First-principles data

According to GGA-PBE, RuCoSi4 in R-3m has a unit-cell parameter a of 3.748 Å, a c of 20.65 Å, a crystal density of 5.401 g cm⁻³ and a mean nearest-neighbour distance of 2.325 Å.
According to GGA-PBEsol, B2 potassium bromide has a crystal density of 3.250 g cm⁻³, a mean nearest-neighbour distance of 3.405 Å, a unit-cell parameter a of 3.932 Å and a mean distance d_avg of the 8 nearest atoms from the K site of 3.405 Å. As measured, KBr (NaCl type, Fm-3m) has a density of 2.75 g/cm³ (293 K, X-ray).
At the GGA-PBE level, rhombohedral F12PdPtRb4 in R-3m, No. 166 ((0001) in-plane biaxial strain of -0.8%) shows a calculated E_g of 1.6 eV.
According to r²SCAN, rhombohedral C4NbTi3 in R-3m, No. 166 ((0001) in-plane biaxial strain of +2%) has a density of states N(E) averaged over approximately E_F ± 0.2 eV of 0.226 states/eV per atom.